* RuO$_{4}$ adsorbate on a bare β-Mo$_{2}$N(001) slab, adsorbed without dissociation, 0.69/nm²: vdW-DF2 (remark: partly dissociated, with a bond stretched by over 18%; the surface is metastable, as it has a lower form) shortest bond from adsorbate O to surface Mo 1.83 Å
* CO$_{2}$ adsorbed on Mo(110) already carrying 7.1 CO adsorbates per square nanometre, A = 1.12 nm²: rev-vdW-DF2 shortest bond from adsorbate O to surface Mo 2.13 Å, shortest bond from adsorbate C to surface Mo 2.12 Å, longest O-C bond length within the adsorbate 1.36 Å
* H$_{2}$O surface species on a Mo$_{3}$Si(110) slab with silicon termination: rev-vdW-DF2 shortest bond from adsorbate O to surface Mo 2.34 Å, O-H bond length within the adsorbate 0.98 Å